Calculated properties

Rb2VF2Cl4 (#12) by CHGNet 0.3.0+D3(BJ) (machine-learned potential) => bulk modulus K 15 GPa
La3CuO6 (Cmc21), neutral O vacancy (site 2 of 4), 40-atom cell by HSE06 (remark: doubtful) => calculated largest spacing between adjacent energy levels near the Fermi level 2.025 eV
Co2Zn2Ga(100) surface (#127), film 11.8 angstroms in thickness by AM05 (remark: doubtful: it includes the strain energy of another functional's geometry) => surface formation energy 2.3 J/m²
Ac2SiBr2, neutral Br vacancy defect in a sheet, 35-atom supercell by HISS (remark: doubtful: the k-mesh, or the interpolation on it, may be too coarse) => calculated largest spacing between adjacent energy levels near the Fermi level 0.761 eV
CuGaSiSe4 (I-4), neutral Li interstitial, 35-atom cell, from the pure elements by LDA (remark: doubtful: it includes the strain energy of another functional's geometry) => formation enthalpy -0.7 eV
Ca2Pt3Sb (R-3m), neutral Sb-on-Ca antisite, 24-atom cell by HSE06 => average DOS within approximately ±0.4 eV of the Fermi level 0.318 states/eV per atom
Ta2Ni3(110) surface (#129), film 6.6 angstroms in thickness by r²SCAN+rVV10 => calculated bandgap energy 0.0 eV
PtNi2Si3(11-20) surface (#160), film 7.4 angstroms in thickness by MS0 => average DOS within approximately ±0.2 eV of the Fermi level 0.371 states/eV per atom